Calculated properties

[DFT (PBEsol)] tetragonal In3MgBa (space group I-4m2, no. 119): average DOS within approximately ±0.4 eV of the Fermi level = 0.331 states/eV per atom
[DFT (PBEsol)] orthorhombic InAlTi3Hf3 (space group Pmm2, no. 25): average DOS within approximately ±0.4 eV of the Fermi level = 1.007 states/eV per atom, enthalpy of mixing ΔH_mix from the Pmm2 end members Hf3Ti3Al2 and Hf3Ti3In2 = 10.91 meV atom⁻¹
[BEEF-vdW] SrPdAuGa2 (space group Cmme): average DOS within approximately ±0.4 eV of the Fermi level = 0.497 states/eV per atom
[DFT (r2SCAN)] laitakarite (Bi4Se2S), neutral Se-on-Bi antisite (Se_Bi) (6-fold site), 28-atom supercell: average DOS within approximately ±0.4 eV of the Fermi level = 0.178 states/eV per atom
[hybrid DFT (HSE06)] triclinic ScY5AsS5 (space group P1, no. 1): average DOS within approximately ±0.4 eV of the Fermi level = 0.361 states/eV per atom, enthalpy of mixing ΔH_mix from the C2/m end members Sc6AsS5 and Y6AsS5 = 12.18 meV atom⁻¹
[r2SCAN-L] hexagonal AlTa4C3 (space group P63/mmc, no. 194), Ti on the Ta site (Ti_Ta) (6-fold site), 12.5% Ti substitution: average DOS within approximately ±0.4 eV of the Fermi level = 0.259 states/eV per atom
[hybrid DFT (HSE06)] tetragonal Mg4BaGe3 (space group P4/mmm, no. 123), neutral Ge vacancy (V_Ge) (5-fold site), 32-atom supercell: average DOS within approximately ±0.4 eV of the Fermi level = 0.114 states/eV per atom
[DFT (PBEsol)] trigonal TiHf2C3 (space group P-3m1, no. 164), P on the C site (P_C) (site 3 of 4), substitution level 1/24: average DOS within approximately ±0.4 eV of the Fermi level = 0.165 states/eV per atom
[HSE12s] trigonal Sn2Cu3Ni6Sb (space group P-3m1, no. 164): average DOS within approximately ±0.4 eV of the Fermi level = 0.339 states/eV per atom
[rev-vdW-DF2] ZrPtSe2Te2 (space group P-3m1): average DOS within approximately ±0.4 eV of the Fermi level = 0.344 states/eV per atom
[DFT (r2SCAN)] tetragonal Ag2CaGeSi (space group I4mm, no. 107), neutral Si-on-Ge antisite (Si_Ge), 25-atom supercell: average DOS within approximately ±0.4 eV of the Fermi level = 0.297 states/eV per atom
[hybrid DFT (HSE06)] Ta10Nb (space group C2/m): average DOS within approximately ±0.4 eV of the Fermi level = 1.093 states/eV per atom
[DFT (PBEsol)] tetragonal Sn4GaZn3Ba2 (space group P-4m2, no. 115): average DOS within approximately ±0.4 eV of the Fermi level = 0.292 states/eV per atom
[DFT (PBEsol)] orthorhombic WV15 (space group Cmmm, no. 65), Ti on the vanadium site (Ti_V) (site 4 of 7), 3.33% Ti substitution: average DOS within approximately ±0.4 eV of the Fermi level = 1.559 states/eV per atom
[r2SCAN+SOC] monoclinic Sn2Au9Ba3 (space group C2/m, no. 12), neutral Sn vacancy (V_Sn), 28-atom supercell: average DOS within approximately ±0.4 eV of the Fermi level = 0.363 states/eV per atom
[PBEsol+SOC] cubic Ir6Sc2B (space group Fm-3m, no. 225): average DOS within approximately ±0.4 eV of the Fermi level = 0.583 states/eV per atom
[hybrid DFT (HSE06)] cubic RuNb3 (space group Fm-3m, no. 225), Ti on the Nb site (Ti_Nb) (next to 8 Nb), substitution level 1/24: average DOS within approximately ±0.4 eV of the Fermi level = 0.548 states/eV per atom
[DFT (PBEsol)] NdPt2 (space group Fd-3m): average DOS within approximately ±0.4 eV of the Fermi level = 2.392 states/eV per atom, degree of spin polarisation around EF = 77.99 %, maximum site-projected spin moment = 3.294 Bohr magnetons
[r2SCAN+D3(BJ)+SOC] hexagonal ordered Sc5Sb1.5As1.5 (space group P-62m, no. 189), neutral Sb self-interstitial (Sb_i), 32-atom supercell: average DOS within approximately ±0.4 eV of the Fermi level = 0.732 states/eV per atom
[rev-vdW-DF2] LaScAl2 (space group Fm-3m): average DOS within approximately ±0.4 eV of the Fermi level = 0.507 states/eV per atom
[DFT (PBEsol)] trigonal Pt2LaSrP2 (space group P-3m1, no. 164), neutral La vacancy (V_La), 24-atom supercell: average DOS within approximately ±0.4 eV of the Fermi level = 0.612 states/eV per atom
[DFT (r2SCAN)] CaLa6Te8 (space group I4/mmm), neutral Ca interstitial, 30-atom cell: average DOS within approximately ±0.4 eV of the Fermi level = 0.526 states/eV per atom
[AM05] hexagonal Al2RuHf6 (space group P-62m, no. 189), neutral Ru-on-Hf antisite (Ru_Hf) (13-fold site), 27-atom supercell: average DOS within approximately ±0.4 eV of the Fermi level = 0.915 states/eV per atom
[r2SCAN+D3(BJ)] tetragonal Zr4YN4 (space group I4/m, no. 87): average DOS within approximately ±0.4 eV of the Fermi level = 0.332 states/eV per atom
[DFT (r2SCAN)] Heusler Rh2CuSn (space group Fm-3m): average DOS within approximately ±0.4 eV of the Fermi level = 0.429 states/eV per atom
[r2SCAN+SOC] rhombohedral AgIr3Sc4 (space group R-3m, no. 166), neutral Sc vacancy (V_Sc) (next to 3 Ag, 5 Ir and 6 Sc), 32-atom supercell: average DOS within approximately ±0.4 eV of the Fermi level = 0.463 states/eV per atom
[DFT (r2SCAN)] tetragonal Ag4Y3Ca (space group P4/mmm, no. 123), neutral Ag-on-Y antisite (Ag_Y) (site 2 of 3), 32-atom supercell: average DOS within approximately ±0.4 eV of the Fermi level = 0.659 states/eV per atom
[hybrid DFT (HSE06)] orthorhombic Ta3B4 (space group Immm, no. 71), Ca on the Ta site (Ca_Ta) (7-fold site), substitution level 1/15: average DOS within approximately ±0.4 eV of the Fermi level = 0.189 states/eV per atom
[hybrid DFT (HSE06)] tetragonal Al7Sr2Si (space group P-4m2, no. 115), neutral Sr self-interstitial (Sr_i), 40-atom supercell: average DOS within approximately ±0.4 eV of the Fermi level = 0.273 states/eV per atom
[vdW-DF-cx] tetragonal Sc2Y2Ge2N (space group I4/mmm, no. 139), neutral C interstitial (C_i), 35-atom supercell: average DOS within approximately ±0.4 eV of the Fermi level = 0.503 states/eV per atom
[DFT (PBEsol)] BaScB2O6 (space group R-3), neutral Sc-on-Ba antisite, 40-atom cell: average DOS within approximately ±0.4 eV of the Fermi level = 0.518 states/eV per atom
[hybrid DFT (HSE06)] orthorhombic Ga3PtZr4 (space group Pmm2, no. 25), neutral Ga self-interstitial (Ga_i), 32-atom supercell: average DOS within approximately ±0.4 eV of the Fermi level = 0.474 states/eV per atom